Calculated properties

Q: What does HISS give for the (110) surface of YFeF6 (Fm-3m) (8.7 Å film)?
A: The total magnetic moment per atom is 0.62 μB/atom.